Computed values

compound; case; method; remark; proportion of the band due to the named motion [%]
a-SiO₂ surface at a coverage of 4.1 OH/nm²; "band of the Si-O stretch of OH bonded to Si (mixed with the motion of the slab's own bonds; the lower in wavenumber of 2 such; one mode per cell) at the reacting site before the step O-H* + Si2Cl6 → O-Si(SiCl3)Cl2* + HCl (SiCl3 = trichlorosilyl), 1.5 nm² surface cell"; r2SCAN+rVV10; "one small patch, and a learned potential made the glass; less sure, as it couples to atoms that were held"; 76